Simulation summary

Task: estimate the rVV10 result for a neutral vacant Ti site in MoWTi2Te8 (P-6m2, No. 187) (calculated in a cell of 48 atoms).
Answer: DOS within ~0.4 eV of E_F 0.392 states/eV per atom

Task: estimate the r2SCAN result for a (100)-oriented MgSrBaAs2 surface (Cmc2_1, No. 36) (4.5 Å thick film).
Answer: CBM depth below vacuum 1.37 eV

Task: estimate the GW (G₀W₀@r2SCAN) result for Ga6In2As7Sb (Cm).
Answer: computed band-gap energy 0.81 eV

Q: What does PET-OMat-S (machine-learned potential) give for Ru2OsFeK4O12 (R3m, No. 160)?
A: The bulk modulus K is 138 GPa.

Q: What does r2SCAN give for a neutral Cu antisite on the La site in Cu2LaGeSi (I4mm, No. 107) (calculated in a cell of 25 atoms)?
A: The DOS within ~0.4 eV of E_F is 0.318 states/eV per atom.

Task: estimate the PBEsol result for a neutral In antisite on the Ti site in In2V3TiC2 (P3m1, No. 156) (32-atom cell, μ_i = μ_i(pure element)).
Answer: defect formation energy 3.88 eV

Q: What does r2SCAN give for Al substituting for Sn (site 3 of 3) in Bi2Sn3As6 (Cm) (1 in 9) (remark: doubtful: this method may have relaxed the cell to another structure than the given one)?
A: The DOS within ~0.4 eV of E_F is 0.255 states/eV per atom.

Task: estimate the MS1 result for the (100) surface of ZrNiSi (Imm2) (3.9 Å film) (remark: doubtful: it includes the strain energy of another functional's geometry).
Answer: surface energy σ 2.24 J/m²

Task: estimate the HSEsol result for Mg4Se3S (R3m, No. 160).
Answer: excess enthalpy over a mechanical mixture of I-43m MgSe and I-43m MgS 1.654 meV/atom

Q: What does rev-vdW-DF2 give for a sheet of Ni2AsSe2 (P63/mmc) (1 layer)?
A: The E_f is -0.23 eV per atom.

Task: estimate the r2SCAN result for a (110)-oriented Al3Mn4Ta surface (P4/mmm, No. 123) (6.3 Å thick film).
Answer: highest spin moment of any atom 3.765 Bohr magnetons

Q: What does PBEsol+SOC give for Ru2Ag3LiO6 (C2/m, No. 12)?
A: The net magnetization is 0.33 μ_B/atom.

Q: What does optB88-vdW give for Zn substituting for Co (site 4 of 4) in Co2AgCu2 (P3m1) (25% Zn)?
A: The DOS within ~0.4 eV of E_F is 0.601 states/eV per atom, the spin polarisation in the vicinity of the Fermi level is -37.66 %, the net spin magnetic moment per cell is 4.526 Bohr magnetons and the highest spin moment of any atom is 1.572 Bohr magnetons.

Task: estimate the PET-OMat-S (machine-learned potential) result for a Be-on-Sb substitution (6-fold site) in Sb4Te3 (R-3m, No. 166) (on 1 of 16 sublattice sites).
Answer: substitution energy E_sub 0.13 eV

Q: What does PBEsol give for a (010) film of ScZrZn2 (about 14 Å thick ({110} on the underlying cubic axes))?
A: The DOS within ~0.2 eV of E_F is 0.914 states/eV per atom.

Task: estimate the PET-MAD-S 1.6 (machine-learned potential) result for CdZn2Mg3Se3Te3 (Cm, No. 8).
Answer: polycrystalline shear wave velocity 2.011 km s⁻¹ and elastic Debye temperature θ_D 219.4 K